First-principles data

TaGaP (space group P-62m) / DFT-PBEsol / DOS near EF (about ±0.2 eV) 0.459 states/eV per atom
MoWO6, two-dimensional structure / SCAN (remark: doubtful) / CBM depth below vacuum 7.62 eV